DFT results

optB88-vdW//rev-vdW-DF2 run on reaction MoH2Cp2* → MoH2(Cp)* + (Cp)* on Mo(110) (remark: the same calculation in rev-vdW-DF2 missed its lab check; an adsorbate's ring lies on the surface, and has nearly left its metal; it probably has a faster way to split) finished: forward barrier Ea,fwd, referenced to the adsorbed reactant = 0.27 eV
r2SCAN+rVV10//rev-vdW-DF2 run on the reaction Ru(acac)2(CO)2* → Ru(CH3C(O)CC(CH3)O)(acac)(CO)2* + H* on Al-terminated RuAl(100) precovered with 4.3 C2H5 per nm², 1.61 nm² cell, acac: acetylacetonate (remark: the same calculation in rev-vdW-DF2 missed its lab check on clean surfaces' barriers) finished: forward barrier Ea,fwd, referenced to the adsorbed reactant = 0.43 eV
RPBE//rev-vdW-DF2 run on the reaction Al(CH2CHCH2)(N(CH3)2)* → Al(CH2CHCH2)* + N(CH3)2* on Al-terminated NiAl(100) finished: forward barrier Ea,fwd, referenced to the adsorbed reactant = 0.81 eV
r2SCAN+rVV10//rev-vdW-DF2 run on HCOOH* → CHOH* + O* on Ru(10-15) at a DMBD precoverage of 1.2 nm⁻², 1.69 nm² cell, dmbd: 2,3-dimethylbutadiene (remark: the same calculation in rev-vdW-DF2 missed its lab check on clean surfaces' barriers; an adsorbed state may be short-lived) finished: forward barrier Ea,fwd, referenced to the adsorbed reactant = 0.86 eV
r2SCAN+rVV10//rev-vdW-DF2 run on reaction Rh(EtCp)(cod)* → Rh(cod)* + (EtCp)* on Rh(211) precovered with 7.9 NH per nm², 1.78 nm² cell, cod: 1,5-cyclooctadiene (remark: the same calculation in rev-vdW-DF2 missed its lab check on clean surfaces' barriers; only an estimate, as no saddle converged; the slab's lower magnetic state isn't used) finished: forward barrier Ea,fwd, referenced to the adsorbed reactant = 0.85 eV
optB88-vdW//rev-vdW-DF2 run on reaction Zr(MeCp)(CH3)* → Zr(CH3)* + (MeCp)* on Al-terminated D023-ZrAl3(110) (remark: the same calculation in rev-vdW-DF2 missed its lab check) finished: forward barrier Ea,fwd, referenced to the adsorbed reactant = 2.34 eV
RPBE//rev-vdW-DF2 run on reaction H2* → 2 H* on Al-terminated γ-TiAl(110) precovered with 4.4 N(CH3)2 per nm², 1.37 nm² cell (remark: the saddle is mainly another motion than the bond's breaking; the reactant is unbound in this method, so this means little) finished: forward barrier Ea,fwd, referenced to the adsorbed reactant = 0.77 eV
RPBE//rev-vdW-DF2 run on reaction H2* → 2 H* on Si-terminated C54-TiSi2(111) precovered with 10.3 Cl per nm², 1.36 nm² cell (remark: the surface itself rearranges; the layer rearranges into a lower form than its reference; an adsorbed state may be short-lived; the layer has a lower arrangement that the search missed; the barrier may be far too high, as the path may not begin at the reactant's lowest pose; counts from the reactant's rearranged layer; the top may be too high, as its layer is in a higher form than the reactant's; may include a further rebuilding of the surface) finished: forward barrier Ea,fwd, referenced to the adsorbed reactant = 0.64 eV
r2SCAN+rVV10//rev-vdW-DF2 run on CN* → C* + N* on the Al-terminated (10-11) surface of Ni2Al3 (remark: the same calculation in rev-vdW-DF2 missed its lab check) finished: forward barrier Ea,fwd, referenced to the adsorbed reactant = 1.75 eV
optB88-vdW//rev-vdW-DF2 run on H elimination from adsorbed SiHI3 to adsorbed SiI3 on Si-terminated ZrSi2(021) (lattice axes c < a < b) (remark: the same calculation in rev-vdW-DF2 missed its lab check; the path may rise further; only an estimate, as no saddle converged) finished: forward barrier Ea,fwd, referenced to the adsorbed reactant = 0.09 eV, transition-state level on the energy profile, with the gas-phase reactant as zero = -0.76 eV
optB88-vdW//rev-vdW-DF2 run on the reaction CH3N(CH)CH3* → N(CH3)2* + CH* on Al/Cu-terminated θ-CuAl2(101) (remark: the same calculation in rev-vdW-DF2 missed its lab check) finished: forward barrier Ea,fwd, referenced to the adsorbed reactant = 0.85 eV
optB88-vdW//rev-vdW-DF2 run on CH3CH(CH3)OH(ads) → CH3CH(CH3)O(ads) + H(ads) on Ir(111) with 1.9 nm⁻² of preadsorbed hexafluoroacetylacetonate, 1.61 nm² cell, hfac: hexafluoroacetylacetonate (remark: the same calculation in rev-vdW-DF2 missed its lab check on clean surfaces' barriers) finished: forward barrier Ea,fwd, referenced to the adsorbed reactant = 0.89 eV
r2SCAN+rVV10//rev-vdW-DF2 run on the reaction AlH3(N(CH3)3)* → AlH3* + N(CH3)3* on Al/Co-terminated CoAl(110) precovered with 3.3 CH2CHCH2 per nm², 0.91 nm² cell (remark: the same calculation in rev-vdW-DF2 missed its lab check on clean surfaces' barriers; only an estimate, as no saddle converged; the slab's lower magnetic state isn't used) finished: forward barrier Ea,fwd, referenced to the adsorbed reactant = 0.56 eV, transition-state level on the energy profile, with the gas-phase reactant as zero = -2.76 eV
optB88-vdW//rev-vdW-DF2 run on Ni(CH2CHCH2)2* → Ni(CH2CHCH2)(CH2CCH2)* + H* over Si-terminated NiSi2(111) in the presence of 5.2 CH2CHCH2 per nm², 1.15 nm² cell (remark: the same calculation in rev-vdW-DF2 missed its lab check on clean surfaces' barriers; the surface itself rearranges; it may split as it lands; the layer has a lower arrangement that the search missed; the search may have missed a lower arrangement of the layer) finished: forward barrier Ea,fwd, referenced to the adsorbed reactant = 2.72 eV
rev-vdW-DF2 run on surface reaction SiH3Cl(ads) → SiH2Cl(ads) + H(ads) on ScSi(010) with mixed Sc/Si termination (c < a < b) (remark: this method missed its lab check; a lower path, on which other bonds change too, may exist; it probably has a faster way to split; only an estimate, as no saddle converged) finished: forward barrier Ea,fwd, referenced to the adsorbed reactant = 0.39 eV, transition-state level on the energy profile, with the gas-phase reactant as zero = -0.85 eV
r2SCAN+rVV10//rev-vdW-DF2 run on reaction RhF5* → RhF4* + F* on Si-terminated MnP-type RhSi(011) (axes b < a < c) precovered with 7.6 F per nm², 1.58 nm² cell (remark: the same calculation in rev-vdW-DF2 missed its lab check on clean surfaces' barriers; the surface itself rearranges; the layer rearranges into a higher form than its reference, and a lower one may exist; an adsorbed state may be short-lived; the search may have missed a lower arrangement of the layer) finished: forward barrier Ea,fwd, referenced to the adsorbed reactant = 0.19 eV